crystal	symmetry	case	theory	ionization potential [eV]
TaVO₅(010) surface	P2₁/m	7.4-Å-thick slab	LDA+U	6.72
CdZnSeTe(112̄0) surface	R3m	6.5-Å-thick slab	r2SCAN	5.68
SrLaI₄(001) surface	C2/c	6.2-Å-thick slab	PBEsol	2.98
lonsdaleite (C)	P63/mmc	(10-11) surface, 8.7 Å film, hydrogen-capped	PBE+D3	3.28
Si9C	Imm2	(100) surface, 3.7 Å film	LDA	5.30
AlAs	-	(10-10) film, about 14 Å thick, with P for the outermost As	HSE06@PBE	5.88
WTeSe	C2/m	sheet, 2 layers	HSE06@PBE	4.84
SnPt₃S₂Se₆	P2/m	2D sheet, thickness of 2 layers	rev-vdW-DF2	5.45